HSE06 with spin-orbit coupling where it matters, averaged at 300 K, over all directions run on Li4Ba6Mg2NF17 (Cmmm), carriers: holes finished: ⟨m_h*⟩ (HSE06) = 0.78 m₀
r2SCAN+rVV10 run on RhHg7Mg8Se8S8 (R3m) finished: density = 5.31 g/cm3, decomposition energy (negative if stable) = 154 meV/atom, cohesion energy = 3.09 eV atom⁻¹
DFT (PBEsol) run on Ca2BiScO6 (P21/c) finished: formation energy from the elements = -2.53 eV atom⁻¹
DFT (r2SCAN) run on ZnPt2Co (I4/mmm) finished: modulus of rigidity (G) = 74 GPa, Young's modulus = 197 GPa
DFT (r2SCAN) run on CoCu2Sr2O2S2 (I4/mmm) finished: bulk elastic modulus = 90 GPa
r2SCAN+U run on nickel orthoborate kotoite finished: magnetic moment per atom = 0.00 μB/atom
DFT (r2SCAN) run on Pd2NiTi (P4/mmm) finished: density = 9.69 g/cm3, decomposition energy (negative if stable) = 51 meV/atom, cohesion energy = 4.93 eV atom⁻¹, electronic density of states at the Fermi level N(E_F) = 0.26 per eV per atom
HSEsol run on Ca2Si3O8 (P2_1/c) finished: magnetic moment per atom = 0.00 μB/atom
HSE06+D3 run on Ba3PdP8F48 (Amm2) finished: formation energy from the elements = -2.88 eV atom⁻¹
r2SCAN+rVV10 run on SrIn2GeN4 (I-42m) finished: formation energy from the elements = -0.42 eV atom⁻¹
HSEsol run on AlMg15Te8Se8 (Cm) finished: atomic volume = 29.2 A^3/atom
r2SCAN+rVV10 run on Zn3CdS4 (I-42m) finished: magnetic moment per atom = 0.00 μB/atom